Simulation summary

Formula & Symmetry & Case & Functional & Remark & Result \\
\hline
NbAu2Ga & Cmmm & - & HSE03 & - & calculated bandgap energy 0.00 eV \\
In5N2P2As & R3m & +2.4% biaxial strain in the (0001) plane, other dimensions held & r²SCAN & without LO-TO splitting & highest-frequency Γ mode without LO–TO splitting 510 cm-1 \\